Simulation summary

Within r2SCAN with HSE06 band edges, a Zn-on-Ga substitution in β-gallium(III) selenide (Wyckoff position 4a (0, 0.09, 0)) (remark: further charges may be stable) is found to have a free-to-bound emission linewidth at room temperature (electron capture in charge state 0) of 0.27 eV.
A B-on-Si substitution in tetragonal silicon disulfide was studied in r2SCAN with HSE06 band edges (remark: further charges may be stable), where its free-to-bound emission linewidth at room temperature (electron capture in charge state 0) equals 0.47 eV.
A F-on-O substitution in monoclinic K$_4$Na$_2$O$_{15}$Si$_6$ (C2/c) (Wyckoff site 8f, x = 0.14, y = 0.11, z = 0.62) was studied in r2SCAN with HSE06 band edges, where its emission bandwidth at room temperature for hole capture by a center of charge -1 equals 0.90 eV.
Within r2SCAN with HSE06 band edges, interstitial Sm in SmOF (R-3m) is found to have an emission bandwidth at room temperature for hole capture by a center of charge +2 of 0.58 eV.
O vacancy in TiSnO4 (Cm) (site 2a at 0.12 0 0.78) was studied in r2SCAN with HSE06 band edges (remark: further charges may be stable), where its emission bandwidth at room temperature for hole capture by a center of charge +1 equals 0.64 eV.
Within r2SCAN with HSE06 band edges, interstitial H in Na2PdO2 (Immm) is found to have an emission bandwidth at room temperature for hole capture by a center of charge 0 of 0.56 eV.
Mg vacancy in AgMg2AlSe4 (I-42m) was studied in r2SCAN+rVV10 with HSE06 band edges (remark: further charges may be stable), where its free-to-bound emission linewidth at room temperature (electron capture in charge state -1) equals 0.34 eV.
Zn on the Sr site in monoclinic Cu$_2$O$_{14}$Sr$_9$Zn$_4$ (C2/m) (Wyckoff position 4i (0.19, 0, 0.73)) was studied in r2SCAN with HSE06 band edges, where its free-to-bound emission linewidth at room temperature (electron capture in charge state +1) equals 0.55 eV.